| Formula | Symmetry | System | Method | First inflection of the N K edge with a whole hole [eV] | First peak of the N K edge with a whole hole [eV] | Cross-section at the first peak of the N K edge with a whole hole [Mb] | Tallest peak of the N K edge with a whole hole [eV] |
|---|---|---|---|---|---|---|---|
| orthorhombic Ta3N5 | - | element: N, hole: whole | r2SCAN, with a whole hole | 397.4 | 398.3 | 1.354 | 402.8 |
| Hf5MoN6 | C2/m, monoclinic | element: N, hole: whole | r2SCAN, with a whole hole | 398.0 | 399.8 | 1.490 | 399.8 |
| SrTiN2 | P4/nmm, tetragonal | element: N, hole: whole | r2SCAN, with a whole hole | 397.1 | 397.9 | 1.464 | 399.4 |
| HfTi3N4 | Cmmm, orthorhombic | element: N, hole: whole | r2SCAN, with a whole hole | 397.5 | 399.0 | 1.321 | 400.7 |
| hexagonal antiperovskite Ba3BiN | - | element: N, hole: whole | r2SCAN, with a whole hole | 396.0 | 397.0 | 1.194 | 400.4 |